First-principles data

r2SCAN meta-GGA gives triclinic lithium vanadium molybdenum oxide Li₂VMo₂O₈ (space group No. 1) a net magnetic moment of 0.2 μB/atom.

optB88-vdW predicts that trigonal C1 Ge4 Si3 (space group No. 156) has a density of states within about 0.2 eV of the Fermi level of 0.079 states/eV per atom.